DFT results

With r2SCAN, we obtain for AgBa3TeO6F (space group No. 11) a net magnetization of 0.00 Bohr magnetons per atom.
With HSE06, we obtain for CuPb4Cs3F12 (space group No. 121) a net magnetization of 0.00 Bohr magnetons per atom.
With r2SCAN+rVV10, we obtain for GaAsS4 (space group No. 82) a net magnetization of 0.00 Bohr magnetons per atom.
With r2SCAN, we obtain for BaTi8Sn7O24 (space group R3) a net magnetization of 0.00 Bohr magnetons per atom.